P-3m1 Mg3Sb2(0001) on P-4m2 Si3Ge(110) [diamond structure (100)] was studied in r2SCAN+rVV10, where its minimum interfacial distance equals 2.55 Å and its interfacial dipole shift equals -1.17 eV.

Within r2SCAN+rVV10 with HSE06 band edges, a gold (111)/lead iodide (0001) [4H polytype] Schottky contact (remark: this method failed a lab check: a barrier's change between two metals on one substrate) is found to have a ΦBn of 0.0708 eV and a ΦBp of 2.13 eV.